[r2SCAN] amorphous Ge10Se80Te10 (remark: a learned potential made the glass): zero-frequency dielectric constant = 10.6
[r2SCAN] a-Zn0.51Ge0.3W0.19O1.68 (remark: a learned potential made the glass): zero-frequency dielectric constant = 11.2
[r2SCAN+rVV10] a-Se0.36Ge0.27In0.2Te0.17 (remark: a learned potential made the glass): volumetric mass density = 5.368 g cm⁻³, tensile modulus = 31.0 GPa, mean coordination number (MCN) = 3.21, mean bond distance = 2.667 Å, formation energy per atom = -0.253 eV atom⁻¹
[r2SCAN+rVV10] a-Se0.58S0.28Ge0.14 (remark: a learned potential made the glass): volumetric mass density = 3.621 g cm⁻³, tensile modulus = 11.7 GPa, mean coordination number (MCN) = 2.28, mean bond distance = 2.299 Å, formation energy per atom = -0.0425 eV atom⁻¹